Q: What does rev-vdW-DF2 give for Ni(CH$_2$CHCH$_2$)$_2$ adsorbed on Si-terminated NiSi$_2$(111) precovered with 15.6 Ni per nm² (surface cell area 1.15 nm²) (remark: an adsorbed state may be short-lived)?
A: The intra-adsorbate C–H bond length is 1.14 Å.

Q: What does LAK on r2SCAN geometries give for an O atom (bonded to 2 In and 1 Ga; 2.83 Å from the defect) at interstitial H (charge -1; as a hydroxyl; nearest metals Zn at 2.4 Å, Ga at 2.5 Å, Ga at 2.5 Å, Ga at 2.6 Å and Zn at 3.3 Å) in amorphous mixed oxide of indium, gallium and zinc in the atomic proportions 2:1:3 (remark: such values missed their lab check; a learned potential made the glass; metals trap two of the electrons, and in HSE06 such forms are almost never as stable as charge +1; includes a lasting rearrangement of the glass; the sign means little, as η is near 1)?
A: The C_Q(¹⁷O) is -4.77 MHz.